DFT results

According to DFT-HSE06, a NaO$_{2}$Cl(100) slab (C2/c, No. 15) (11.6 Å thick film) has a mean distance to the nearest neighbour of 1.757 Å, a distance between the film's outermost nuclei of 10.20 Å and a shortest distance between two atoms of 1.548 Å.
According to DFT-PBEsol, the (110) surface of FeIr4Zn (P4/mmm) (7.6 Å film) (remark: not the ground state) has a mean distance to the nearest neighbour of 2.569 Å, a distance between the film's outermost nuclei of 6.091 Å and a shortest distance between two atoms of 2.527 Å.
At the DFT-HSE06 level, the (100) surface of barium mercury antimonide (Ba$_{2}$HgSb$_{2}$) (Cmc2$_{1}$, No. 36) (4.9 Å thick film) shows a mean distance to the nearest neighbour of 3.004 Å, a distance between the film's outermost nuclei of 7.395 Å and a shortest distance between two atoms of 2.809 Å.
At the DFT-HSE06 level, the (111) surface of Mg2C (Fm-3m) (15.7 Å film) shows a mean distance to the nearest neighbour of 2.343 Å, a distance between the film's outermost nuclei of 14.08 Å and a shortest distance between two atoms of 2.339 Å.
According to DFT-PBEsol, a L21 HfNi$_{2}$Al(110) slab (4.3 Å thick film) has a mean distance to the nearest neighbour of 2.457 Å, a distance between the film's outermost nuclei of 2.376 Å and a shortest distance between two atoms of 2.456 Å.
According to DFT-HSE06, a scandium niobate(110) slab (C2/m, No. 12) (7.4 Å thick film) has a mean distance to the nearest neighbour of 1.895 Å, a distance between the film's outermost nuclei of 6.509 Å and a shortest distance between two atoms of 1.818 Å.
At the DFT-HSE06 level, the (001) surface of scandium gallium oxide (ScGaO$_{3}$) (C2/c, No. 15) (10.6 Å thick film) shows a mean distance to the nearest neighbour of 1.847 Å, a distance between the film's outermost nuclei of 9.231 Å and a shortest distance between two atoms of 1.755 Å.
At the DFT-r2SCAN level, the (11-20) surface of Ti2RhN (R-3m) (8.7 Å film) shows a mean distance to the nearest neighbour of 2.171 Å, a distance between the film's outermost nuclei of 7.325 Å and a shortest distance between two atoms of 1.974 Å.
At the DFT-r2SCAN level, the (010) surface of strontium ruthenium carbide (Sr$_{3}$RuC$_{4}$) (C2/m, No. 12) (3.7 Å thick film) shows a mean distance to the nearest neighbour of 1.862 Å, a distance between the film's outermost nuclei of 4.431 Å and a shortest distance between two atoms of 1.281 Å.
According to DFT-PBEsol, a (001)-oriented film of magnesium zirconium antimonide (MgZrSb) (slab thickness of about 7 Å, indexed in the ordered cell, Mg atoms nearest the surface replaced with Lu) has a mean distance to the nearest neighbour of 3.060 Å, a height between the outermost atoms of 4.997 Å and a distance from a replaced site to the nearest atom of the rest of the film of 3.064 Å.
According to DFT-HSE06, a RaZnPF(100) slab (P4/nmm, No. 129) (8.3 Å thick film) has a mean distance to the nearest neighbour of 2.510 Å, a distance between the film's outermost nuclei of 6.641 Å and a shortest distance between two atoms of 2.346 Å.
At the DFT-PBEsol level, the (10-10) surface of LaIrSb (P-62m) (19.4 Å film) shows a mean distance to the nearest neighbour of 2.838 Å, a distance between the film's outermost nuclei of 18.06 Å and a shortest distance between two atoms of 2.637 Å.
According to r²SCAN+rVV10, an isolated sheet of PbClI (P3m1, No. 156) (thickness of 2 layers) has a mean distance to the nearest neighbour of 3.025 Å, a height between the outermost atoms of 9.723 Å and a mean spacing of the layers of 6.371 Å.
At the DFT-PBEsol level, the (0001) surface of Au6GeBi2 (P-3m1) (12.3 Å film) shows a mean distance to the nearest neighbour of 2.666 Å, a distance between the film's outermost nuclei of 9.246 Å and a shortest distance between two atoms of 2.525 Å.
According to DFT-HSE06, the (100) surface of BaSF (C2/m) (11.7 Å film) has a mean distance to the nearest neighbour of 2.395 Å, a distance between the film's outermost nuclei of 10.61 Å and a shortest distance between two atoms of 2.084 Å.
According to DFT-PBEsol, a (10-11) film of Co2PdNi2 (about 9 Å thick (on the ordered crystal's own axes), with Pt for the outermost Pd) has a mean distance to the nearest neighbour of 2.411 Å, a height between the outermost atoms of 7.796 Å and a distance from a replaced site to the nearest atom of the rest of the film of 2.520 Å.
According to DFT-r2SCAN, the (010) surface of Y5ScN6 (C2/m) (15.3 Å film) has a mean distance to the nearest neighbour of 2.304 Å, a distance between the film's outermost nuclei of 13.48 Å and a shortest distance between two atoms of 2.115 Å.
According to DFT-r2SCAN, the (110) surface of Zr$_{4}$AgZn intermetallic (P4/mmm, No. 123) (6.9 Å thick film) has a mean distance to the nearest neighbour of 2.860 Å, a distance between the film's outermost nuclei of 5.218 Å and a shortest distance between two atoms of 2.756 Å.
At the DFT-r2SCAN level, the (110) surface of VWCr$_{2}$ intermetallic (Fm$\bar{3}$m, No. 225) (6.2 Å thick film) shows a mean distance to the nearest neighbour of 2.513 Å, a distance between the film's outermost nuclei of 4.102 Å and a shortest distance between two atoms of 2.499 Å.
According to DFT-r2SCAN, the (100) surface of iridium silicide (Ir$_{2}$Si) (Pnma, No. 62) (5.3 Å thick film) has a mean distance to the nearest neighbour of 2.390 Å, a distance between the film's outermost nuclei of 4.302 Å and a shortest distance between two atoms of 2.368 Å.
At the DFT-r2SCAN level, a CuGe$_{3}$As$_{4}$(010) slab (Pmn2$_{1}$, No. 31) (13.3 Å thick film) shows a mean distance to the nearest neighbour of 2.391 Å, a distance between the film's outermost nuclei of 11.49 Å and a shortest distance between two atoms of 2.334 Å.
At the DFT-PBEsol level, a (110)-oriented film of LaYAgCu intermetallic (thickness ≈ 8 Å, Zn substituted for the outermost Ag) shows a mean distance to the nearest neighbour of 2.931 Å, a height between the outermost atoms of 5.040 Å and a distance from a replaced site to the nearest atom of the rest of the film of 2.964 Å.
According to DFT-HSE06, the (110) surface of Mg2Nb2O7 (C2/m) (5.2 Å film) has a mean distance to the nearest neighbour of 1.871 Å, a distance between the film's outermost nuclei of 4.305 Å and a shortest distance between two atoms of 1.832 Å.
At the DFT-PBEsol level, the (110) surface of CrMn$_{2}$Al intermetallic (P4/mmm, No. 123) (6.0 Å thick film) (remark: doubtful) shows a mean distance to the nearest neighbour of 2.408 Å, a distance between the film's outermost nuclei of 4.622 Å and a shortest distance between two atoms of 2.349 Å.